Calculated properties

Formula; Space group; Case; Method; Result
tetragonal ordered Cd0.5Zn0.5Te; P-4m2; Li incorporated on the Zn sublattice, under the most favorable growth conditions for the defect; r2SCAN+rVV10 with HSE06 band edges; "formation energy in the 0 charge state with the Fermi level at the valence band maximum 0.80 eV; formation energy in the -1 charge state with the Fermi level at the valence band maximum 0.86 eV"
rhombohedral CaZr(SO4)3; R3c; N incorporated on the O sublattice, 18b site (0.19, 0.45, 0.32), under growth conditions most favorable to the defect; r2SCAN with HSE06 band edges; "formation energy in the +1 charge state with the Fermi level at the valence band maximum 2.46 eV; formation energy in the 0 charge state with the Fermi level at the valence band maximum 3.73 eV; formation energy in the -1 charge state with the Fermi level at the valence band maximum 6.17 eV"